DFT results

a-MoO₃ vs. a-SiO₂ substrate pair (the former modeling Mo native oxide with 4.1 OH/nm², the latter with 4.1 OH/nm²), initial uptake of dimethylbis(methylcyclopentadienyl)hafnium with no inhibitor, P_prec = 10 Pa by transition-state theory on optB88-vdW//r2SCAN+rVV10 (no better than guessing on published processes) (remark: r2SCAN+rVV10 missed its lab check on sticking probabilities; first steps on ideal surfaces, not a film's selectivity; one patch of a glass that a learned potential made; the slab has a lower form; this approach missed its lab check on selectivity; uptake on oxidised Mo is rough) => log₁₀(r(oxidised Mo)/r(SiO₂)), T = 150 °C 0.0, log₁₀(r(oxidised Mo)/r(SiO₂)), T = 250 °C -0.1, log₁₀(r(oxidised Mo)/r(SiO₂)), T = 350 °C -0.1
clean (0001) facet of Ru, reaction Al(iBu)3 → Al(iBu)2* + iBu* (Al(iBu)3 = triisobutylaluminium) at a full inhibitor layer of butanethiol (bound by BuSH → C4H9S* + ½ H2; 5.7 per nm²), 1.57 nm² supercell, gas pressure 10 Pa by transition-state theory on r2SCAN+rVV10 (remark: not checked against measurements; a surface atom is drawn up, over an unknown barrier; from a constrained structure, not a true saddle; the top may be a constrained point on the way into the layer; with estimated vibrations) => log10 of the first-order pre-exponential factor for reaction of the adsorbed species in s⁻¹ at 250 °C 13.0, log10 of the surface reaction rate constant relative to the adsorbed state, k in s⁻¹, T = 250 °C -58.4
bare (100) face of TiN, reaction [C4H9S]* + SiH3(NSi2H6) → NSi2H6* + [C4H9S]SiH3 at a full inhibitor layer of butanethiol (bound by BuSH → C4H9S* + ½ H2; 5.6 per nm²), less one molecule per cell,, 1.78 nm² supercell by rev-vdW-DF2//r2SCAN+rVV10 (remark: not checked against measurements; other bonds change too; the reference layer relaxed to a lower form) => net reaction energy with reactants and products at infinite separation 1.07 eV
amorphous HfO2 with 6.7 OH per nm², carrying the product of WCl5 → WCl4* + Cl*, H2 adsorbed, 1.19 nm² cell by HSE06-D3(BJ)//r2SCAN+rVV10 (remark: not checked against measurements; one patch of a glass that a learned potential made) => molecular ΔE_ads (negative for binding) -0.07 eV
amorphous MoO₃ slab with a surface OH density of 4.1 per nm², modeling the native oxide on molybdenum, HfCl4 adsorbed on a full inhibitor layer of bis(dimethylamino)dimethylsilane (bound by SiMe2(NMe2)2 + H* → SiC4H12N* + C2H7N; 2.0 per nm²), less one molecule per cell,, 1.46 nm² supercell, gas pressure 10 Pa by transition-state theory on r2SCAN+rVV10 (remark: not checked against measurements; one patch of a glass that a learned potential made; with estimated vibrations) => log10 θ_mol,eq (fractional, non-reactive) at 250 °C -2.1
bare Pt(111), reaction Ru(dmpd)2 → Ru(dmpd)* + dmpd* (Ru(dmpd)2 = bis(2,4-dimethylpentadienyl)ruthenium), 1.07 nm² cell by optB88-vdW//r2SCAN+rVV10 (remark: not checked against measurements; its electronic state is in doubt) => energy of the adsorbed products relative to the separated reactants -3.15 eV
methylated amorphous SiO2 (a model of SiOCH), with 2.8 Si-CH3 and 1.4 OH per nm², bis(1-dimethylamino-2-propoxo)nickel adsorbed on a full inhibitor layer of (dimethylamino)trimethylsilane (bound by SiMe3(NMe2) + H* → SiC3H9* + C2H7N; 0.7 per nm²), 1.45 nm² cell by transition-state theory on r2SCAN+rVV10 (remark: not checked against measurements; one patch of a glass that a learned potential made; the slab may have a lower form; with estimated vibrations) => Arrhenius activation energy of molecular desorption at 250 °C 0.78 eV, lg(A/s⁻¹) for desorption of the undissociated molecule, T = 250 °C 19.0, log10 k_des (k_des in s⁻¹) for desorption of the intact molecule at 150 °C 9.7, log10 k_des (k_des in s⁻¹) for desorption of the intact molecule at 250 °C 11.5, log10 k_des (k_des in s⁻¹) for desorption of the intact molecule at 350 °C 12.7
(OH + H)/Si(100)-(2×1) (1 OH and 1 H per dimer, all OH on the same side of the row), HfCl4 adsorbed on a full inhibitor layer of (dimethylamino)trimethylsilane (bound by SiMe3(NMe2) + H* → SiC3H9* + C2H7N; 3.4 per nm²), less one molecule per cell,, 1.18 nm² supercell by transition-state theory on HSE06-D3(BJ)//r2SCAN+rVV10 (remark: not checked against measurements; with estimated vibrations) => Arrhenius activation energy of molecular desorption at 250 °C 1.13 eV, log10 k_des (k_des in s⁻¹) for desorption of the intact molecule at 150 °C 4.7, log10 k_des (k_des in s⁻¹) for desorption of the intact molecule at 250 °C 7.3, log10 k_des (k_des in s⁻¹) for desorption of the intact molecule at 350 °C 9.0
bare (100) face of TiC, reaction RuCp2 → Ru(C5H5)* + C5H5* (RuCp2 = bis(cyclopentadienyl)ruthenium), 1.21 nm² supercell, gas pressure 10 Pa by transition-state theory on optB88-vdW//r2SCAN+rVV10 (remark: r2SCAN+rVV10 missed its lab check on sticking probabilities; a lower path may exist; a structure isn't fully relaxed; the path was followed in a higher electronic state; with estimated vibrations) => log10(r_net / s⁻¹) per site at 150 °C, competing reactions neglected -15.4, log10(r_net / s⁻¹) per site at 250 °C, competing reactions neglected -12.5, log10(r_net / s⁻¹) per site at 350 °C, competing reactions neglected -10.4, log10(r_net / s⁻¹) per site at 450 °C, competing reactions neglected -9.0
amorphous WO3 with 4.1 OH per nm² (a model of tungsten's native oxide), carrying the product of O-H* + Ru(tmm)(CO)3 → O-Ru(CO)3(tmm·H)*, reaction Ru(CO)3(tmm·H)* + H2 → Ru(CO)2(tmm·H)(H2)* + CO, 1.46 nm² supercell by optB88-vdW//r2SCAN+rVV10 (remark: not checked against measurements; one patch of a glass that a learned potential made) => net reaction energy with reactants and products at infinite separation 1.54 eV
clean (100) facet of Cu, reaction Ru(tmm)(CO)3 → Ru(tmm)(CO)2* + CO* (Ru(tmm)(CO)3 = tricarbonyl(trimethylenemethane)ruthenium), 1.01 nm² supercell, gas pressure 10 Pa by transition-state theory on rev-vdW-DF2//r2SCAN+rVV10 (remark: this method missed its lab check on sticking probabilities; a higher saddle may lie on the way; the adsorbed molecule has a nearly broken bond; the product can fall back, so it assumes a further step that takes 1 s) => log10(r_net / s⁻¹) per site at 150 °C, competing reactions neglected 1.6, log10(r_net / s⁻¹) per site at 250 °C, competing reactions neglected 1.0, log10(r_net / s⁻¹) per site at 350 °C, competing reactions neglected -1.1, log10(r_net / s⁻¹) per site at 450 °C, competing reactions neglected -2.7
bare cubic TaN(100), distorted, bis(ethylbenzene)molybdenum adsorbed, 1.54 nm² supercell by r2SCAN+rVV10 (remark: not checked against measurements; a structure isn't fully relaxed; the adsorbed molecule has a nearly broken bond; the ideal slab's distortion is peculiar to this cell) => molecular ΔE_ads (negative for binding) -1.65 eV
amorphous TiO2 with 4.1 OH per nm², carrying the product of O-H* + MoOCl4 → O-MoOCl3* + HCl, reaction MoOCl3* + H2 → MoHOCl2* + HCl, 1.46 nm² cell, gas at 10 Pa by transition-state theory on optB88-vdW//r2SCAN+rVV10 (remark: not checked against measurements; an unconfirmed saddle; one patch of a glass that a learned potential made; with estimated vibrations) => log10(r_net / s⁻¹) per site at 150 °C, competing reactions neglected -6.6, log10(r_net / s⁻¹) per site at 250 °C, competing reactions neglected -4.3, log10(r_net / s⁻¹) per site at 350 °C, competing reactions neglected -2.8, log10(r_net / s⁻¹) per site at 450 °C, competing reactions neglected -1.7
bare tetragonal W₂N(001) (β-Mo₂N structure type), reaction Ru(tmm)(CO)3 → Ru(tmm)(CO)2* + CO* (Ru(tmm)(CO)3 = tricarbonyl(trimethylenemethane)ruthenium), 1.46 nm² supercell by rev-vdW-DF2//r2SCAN+rVV10 (remark: r2SCAN+rVV10 missed its lab check on barriers; an unconfirmed saddle; its electronic state is in doubt; the saddle may be that of another motion; the slab has a lower form) => transition-state energy referenced to the reactants at infinite separation -3.59 eV
clean (110) facet of Mo, H2 adsorbed on a full inhibitor layer of methanesulfonic acid (bound by MeSO3H → CH3SO3* + ½ H2; 5.9 per nm²), 1.54 nm² supercell by rev-vdW-DF2//r2SCAN+rVV10 (remark: r2SCAN+rVV10 missed its lab check on layers' densities and losses) => molecular ΔE_ads (negative for binding) -0.24 eV
amorphous Si₃N₄, surface groups: 4.3 NH₂/nm² + 4.3 NH/nm², reaction N-H* + HfCl4 → N-HfCl3* + HCl at a full inhibitor layer of pinacolborane (bound by HBpin + H* → BC6H12O2* + H2; 1.7 per nm²), 1.16 nm² supercell by r2SCAN+rVV10 (remark: an unconfirmed saddle; one patch of a glass that a learned potential made; the slab has a lower form) => length of the reacting Hf–N bond in the transition-state structure 2.09 angstrom, smaller reactive N-H separation at the transition state 1.47 angstrom, max of the two reacting N-H distances at the TS 4.25 angstrom, length of the reacting Hf–Cl bond in the transition-state structure 3.75 angstrom, length of the reacting H–Cl bond in the transition-state structure 1.44 angstrom
amorphous-like RuO₂ layer on Ru(0001) with 3.8 surface OH per nm² (modelling Ru's native oxide), reaction O-H* + Zr(NMe2)4 → O-Zr(NMe2)3* + HNMe2 (Zr(NMe2)4 = tetrakis(dimethylamido)zirconium), 1.57 nm² supercell by optB88-vdW//r2SCAN+rVV10 (remark: r2SCAN+rVV10 missed its lab check on barriers; its electronic state is in doubt; one patch of a glass that a learned potential made) => transition-state energy referenced to the reactants at infinite separation -3.30 eV
(0001) surface of wurtzite CoO bearing 5.7 bridging OH groups per square nanometre, representing cobalt native oxide, MoO2Cl2 adsorbed on a full inhibitor layer of butylphosphonic acid (bound by BuPO3H2 → PC4H10O3* + H*; 2.8 per nm²), 1.40 nm² supercell by transition-state theory on HSE06-D3(BJ)//r2SCAN+rVV10 (remark: not checked against measurements; with estimated vibrations) => Arrhenius activation energy of molecular desorption at 400 °C 1.29 eV, log10 k_des (k_des in s⁻¹) for desorption of the intact molecule at 250 °C 6.5, log10 k_des (k_des in s⁻¹) for desorption of the intact molecule at 400 °C 9.3, log10 k_des (k_des in s⁻¹) for desorption of the intact molecule at 550 °C 11.1
Ge(100)-(2×1), with one H on each dimer atom, reaction MoCl5 → MoCl4* + Cl*, 1.28 nm² cell by r2SCAN+rVV10 (remark: this method missed its lab check on barriers; a lower path may exist; an electron probably moves on adsorption) => E_a from the adsorbed state 1.05 eV
Cu2O(100) with 5.6 bridging OH per nm² (a model of copper's native oxide), carrying the product of CoCp(CO)2 → C7H4CoO2* + H* (by C-H scission), H2 adsorbed, 1.43 nm² supercell by rev-vdW-DF2//r2SCAN+rVV10 (remark: not checked against measurements; the precursor's own reaction is doubtful) => molecular ΔE_ads (negative for binding) -0.10 eV
clean (111) facet of Rh, reaction MoCl5 → MoCl4* + Cl* at a full inhibitor layer of (dimethylamino)trimethylsilane (bound by SiMe3(NMe2) → SiC5H14N* + ½ H2; 2.0 per nm²), 0.99 nm² supercell by rev-vdW-DF2//r2SCAN+rVV10 (remark: not checked against measurements; its electronic state is in doubt; r2SCAN+rVV10's magnetism here may be an artefact; the inhibitors move aside, over an unknown barrier) => energy of the adsorbed products relative to the separated reactants -3.11 eV
bare W(110), reaction ZrCp(NMe2)3 → Zr(C5H5)(NMe2)2* + NMe2* (ZrCp(NMe2)3 = (cyclopentadienyl)tris(dimethylamido)zirconium) at a full inhibitor layer of (dimethylamino)trimethylsilane (bound by SiMe3(NMe2) → SiC5H14N* + ½ H2; 2.0 per nm²), 1.48 nm² cell, gas at 10 Pa by transition-state theory on r2SCAN+rVV10 (remark: not checked against measurements; an unconfirmed saddle; the inhibitors move aside, over an unknown barrier; with estimated vibrations) => log10 of the first-order pre-exponential factor for reaction of the adsorbed species in s⁻¹ at 250 °C 8.5, log10 of the surface reaction rate constant relative to the adsorbed state, k in s⁻¹, T = 250 °C -17.0
bare C54-phase TiSi₂(001), dimethylbis(methylcyclopentadienyl)hafnium adsorbed, 1.57 nm² supercell, gas pressure 10 Pa by transition-state theory on rev-vdW-DF2//r2SCAN+rVV10 (remark: not checked against measurements; includes a rearrangement of the surface; the slab has a lower form) => log10 θ_mol,eq (fractional, non-reactive) at 250 °C -0.5
amorphous InGaZnO4 with 6.9 OH per nm², reaction HfCp(NMe2)3 → Hf(C5H5)(NMe2)2* + NMe2* (with further changes of bonds; HfCp(NMe2)3 = (cyclopentadienyl)tris(dimethylamido)hafnium), 1.16 nm² cell by r2SCAN+rVV10 (remark: this method missed its lab check on barriers; a lower path may exist; crowded by its periodic images; one patch of a glass that a learned potential made; the slab has a lower form) => E_a from the adsorbed state 1.26 eV, transition-state energy referenced to the reactants at infinite separation -1.27 eV